[r²SCAN+rVV10] amorphous Si43N34C23 at 2.397 g/cm³ (remark: a learned potential made the glass): elastic modulus (E) = 180.529 GPa, average bond distance = 1.814 Å, ΔE_form = -0.342 eV/atom, mean normal stress (positive in compression) = -7.669 GPa
[r²SCAN+rVV10] amorphous Si₅₂H₃₈O₁₀ (1.826 g/cc) (remark: a learned potential made the glass): elastic modulus (E) = 46.149 GPa, average atomic coordination = 3.672, average bond distance = 2.197 Å, ΔE_form = -0.299 eV/atom, mean normal stress (positive in compression) = 0.899 GPa
[r²SCAN+rVV10] amorphous Si₀.₂₅C₀.₃₅H₀.₄ (1.999 g/cc) (remark: a learned potential made the glass): elastic modulus (E) = 115.130 GPa, average bond distance = 1.879 Å, ΔE_form = -0.051 eV/atom, mean normal stress (positive in compression) = -1.174 GPa
[r²SCAN+rVV10] amorphous C₀.₇₃H₀.₂₇ (2.521 g/cc) (remark: a learned potential made the glass): elastic modulus (E) = 393.070 GPa, average atomic coordination = 3.547, average bond distance = 1.495 Å, ΔE_form = 0.370 eV/atom, mean normal stress (positive in compression) = 15.840 GPa
[r²SCAN+rVV10] amorphous C94Si6 at 2.168 g/cm³ (remark: a learned potential made the glass): elastic modulus (E) = 228.318 GPa, average atomic coordination = 3.125, average bond distance = 1.508 Å, ΔE_form = 0.612 eV/atom, mean normal stress (positive in compression) = -3.460 GPa
[r²SCAN+rVV10] amorphous Si₀.₄₉C₀.₁₆H₀.₃₅ (2.023 g/cc) (remark: a learned potential made the glass): elastic modulus (E) = 73.706 GPa, average atomic coordination = 3.953, average bond distance = 2.212 Å, ΔE_form = 0.131 eV/atom, mean normal stress (positive in compression) = 2.337 GPa
[r²SCAN+rVV10] amorphous Si₀.₆₆N₀.₂H₀.₁₄ (2.401 g/cc) (remark: a learned potential made the glass): elastic modulus (E) = 123.267 GPa, average bond distance = 2.122 Å, ΔE_form = -0.183 eV/atom, mean normal stress (positive in compression) = 0.808 GPa
[r²SCAN+rVV10] amorphous Si₀.₅₄H₀.₄₆ (1.643 g/cc) (remark: a learned potential made the glass): elastic modulus (E) = 36.791 GPa, average atomic coordination = 3.987, average bond distance = 2.347 Å, ΔE_form = 0.149 eV/atom, mean normal stress (positive in compression) = 0.051 GPa
[r²SCAN+rVV10] amorphous Si₀.₃₃C₀.₆₇ (2.208 g/cc) (remark: a learned potential made the glass): elastic modulus (E) = 164.236 GPa, average bond distance = 1.792 Å, ΔE_form = 0.538 eV/atom, mean normal stress (positive in compression) = -3.918 GPa
[r²SCAN+rVV10] amorphous Si₀.₂₉C₀.₃₈H₀.₃₃ (2.379 g/cc) (remark: a learned potential made the glass): elastic modulus (E) = 190.236 GPa, average bond distance = 1.874 Å, ΔE_form = 0.006 eV/atom, mean normal stress (positive in compression) = 1.536 GPa
[r²SCAN+rVV10] amorphous Si93H7 at 2.303 g/cm³ (remark: a learned potential made the glass): elastic modulus (E) = 111.465 GPa, average bond distance = 2.351 Å, ΔE_form = 0.255 eV/atom, mean normal stress (positive in compression) = 1.191 GPa
[r²SCAN+rVV10] amorphous Si₀.₆₉B₀.₀₉N₀.₂₂ (2.233 g/cc) (remark: a learned potential made the glass): elastic modulus (E) = 126.029 GPa, average atomic coordination = 3.650, average bond distance = 2.114 Å, ΔE_form = -0.156 eV/atom, mean normal stress (positive in compression) = -3.740 GPa
[r²SCAN+rVV10] amorphous Si₀.₁₁C₀.₈₉ (3.146 g/cc) (remark: a learned potential made the glass): elastic modulus (E) = 555.802 GPa, average atomic coordination = 3.833, average bond distance = 1.628 Å, ΔE_form = 0.615 eV/atom, mean normal stress (positive in compression) = 5.746 GPa
[r²SCAN+rVV10] amorphous Si₀.₀₇C₀.₈₄H₀.₀₉ (2.895 g/cc) (remark: a learned potential made the glass): elastic modulus (E) = 478.763 GPa, average atomic coordination = 3.613, average bond distance = 1.573 Å, ΔE_form = 0.524 eV/atom, mean normal stress (positive in compression) = 12.469 GPa
[r²SCAN+rVV10] amorphous C₀.₆₄H₀.₃₆ (1.997 g/cc) (remark: a learned potential made the glass): elastic modulus (E) = 168.289 GPa, average atomic coordination = 3.368, average bond distance = 1.468 Å, ΔE_form = 0.211 eV/atom, mean normal stress (positive in compression) = 8.084 GPa
[r²SCAN+rVV10] amorphous Si₀.₄₆C₀.₃H₀.₂₄ (1.806 g/cc) (remark: a learned potential made the glass): elastic modulus (E) = 79.800 GPa, average bond distance = 1.973 Å, ΔE_form = 0.164 eV/atom, mean normal stress (positive in compression) = -2.574 GPa
[r²SCAN+rVV10] amorphous Si₀.₃₆C₀.₅₈H₀.₀₆ (2.728 g/cc) (remark: a learned potential made the glass): elastic modulus (E) = 271.358 GPa, average bond distance = 1.838 Å, ΔE_form = 0.319 eV/atom, mean normal stress (positive in compression) = -4.176 GPa
[r²SCAN+rVV10] amorphous Si₀.₄₅N₀.₅₅ (2.443 g/cc) (remark: a learned potential made the glass): elastic modulus (E) = 175.610 GPa, average bond distance = 1.787 Å, ΔE_form = -0.912 eV/atom, mean normal stress (positive in compression) = -7.234 GPa
[r²SCAN+rVV10] amorphous Si₀.₀₈B₀.₀₉C₀.₇₈N₀.₀₅ (3.133 g/cc) (remark: a learned potential made the glass): elastic modulus (E) = 556.926 GPa, average atomic coordination = 3.803, average bond distance = 1.601 Å, ΔE_form = 0.466 eV/atom, mean normal stress (positive in compression) = 11.364 GPa
[r²SCAN+rVV10] amorphous Si₀.₇₁N₀.₁₈H₀.₁₁ (2.318 g/cc) (remark: a learned potential made the glass): elastic modulus (E) = 117.756 GPa, average atomic coordination = 3.768, average bond distance = 2.171 Å, ΔE_form = -0.104 eV/atom, mean normal stress (positive in compression) = -1.079 GPa
[r²SCAN+rVV10] amorphous C₀.₈₁H₀.₁₉ (2.910 g/cc) (remark: a learned potential made the glass): elastic modulus (E) = 607.965 GPa, average atomic coordination = 3.716, average bond distance = 1.506 Å, ΔE_form = 0.422 eV/atom, mean normal stress (positive in compression) = 22.730 GPa
[r²SCAN+rVV10] amorphous Si₀.₅₃C₀.₄₇ (2.259 g/cc) (remark: a learned potential made the glass): elastic modulus (E) = 165.130 GPa, average bond distance = 1.958 Å, ΔE_form = 0.373 eV/atom, mean normal stress (positive in compression) = -9.712 GPa
[r²SCAN+rVV10] amorphous Si₀.₁₇C₀.₈₃ (2.318 g/cc) (remark: a learned potential made the glass): elastic modulus (E) = 223.526 GPa, average atomic coordination = 3.253, average bond distance = 1.635 Å, ΔE_form = 0.550 eV/atom, mean normal stress (positive in compression) = -4.113 GPa
[r²SCAN+rVV10] amorphous Si₀.₅₃N₀.₄₇ (2.828 g/cc) (remark: a learned potential made the glass): elastic modulus (E) = 214.974 GPa, average bond distance = 1.875 Å, ΔE_form = -0.780 eV/atom, mean normal stress (positive in compression) = -2.875 GPa
[r²SCAN+rVV10] amorphous Si₀.₆₃C₀.₂₈N₀.₀₉ (2.342 g/cc) (remark: a learned potential made the glass): elastic modulus (E) = 152.968 GPa, average bond distance = 2.035 Å, ΔE_form = 0.115 eV/atom, mean normal stress (positive in compression) = -7.011 GPa
[r²SCAN+rVV10] amorphous Si₀.₇₇H₀.₂₃ (2.068 g/cc) (remark: a learned potential made the glass): elastic modulus (E) = 80.897 GPa, average atomic coordination = 3.977, average bond distance = 2.344 Å, ΔE_form = 0.214 eV/atom, mean normal stress (positive in compression) = 1.159 GPa
[r²SCAN+rVV10] amorphous C94H6 at 3.098 g/cm³ (remark: a learned potential made the glass): elastic modulus (E) = 711.203 GPa, average atomic coordination = 3.723, average bond distance = 1.517 Å, ΔE_form = 0.578 eV/atom, mean normal stress (positive in compression) = 12.796 GPa
[r²SCAN+rVV10] amorphous Si₆₁H₁₆B₁₅O₈ (2.380 g/cc) (remark: a learned potential made the glass): elastic modulus (E) = 116.033 GPa, average atomic coordination = 4.023, average bond distance = 2.158 Å, ΔE_form = -0.073 eV/atom, mean normal stress (positive in compression) = 3.546 GPa
[r²SCAN+rVV10] amorphous C82Si18 at 2.842 g/cm³ (remark: a learned potential made the glass): elastic modulus (E) = 343.200 GPa, average atomic coordination = 3.567, average bond distance = 1.660 Å, ΔE_form = 0.559 eV/atom, mean normal stress (positive in compression) = 6.109 GPa
[r²SCAN+rVV10] amorphous B₀.₃₉N₀.₂₄H₀.₃₇ (2.572 g/cc) (remark: a learned potential made the glass): elastic modulus (E) = 398.674 GPa, average atomic coordination = 4.340, average bond distance = 1.595 Å, ΔE_form = -0.280 eV/atom, mean normal stress (positive in compression) = 30.612 GPa
[r²SCAN+rVV10] amorphous Si58N26H10O6 at 2.644 g/cm³ (remark: a learned potential made the glass): elastic modulus (E) = 149.450 GPa, average atomic coordination = 3.585, average bond distance = 1.988 Å, ΔE_form = -0.591 eV/atom, mean normal stress (positive in compression) = 3.061 GPa
[r²SCAN+rVV10] amorphous Si₀.₇₉H₀.₂₁ (2.302 g/cc) (remark: a learned potential made the glass): elastic modulus (E) = 104.570 GPa, average bond distance = 2.327 Å, ΔE_form = 0.243 eV/atom, mean normal stress (positive in compression) = 4.473 GPa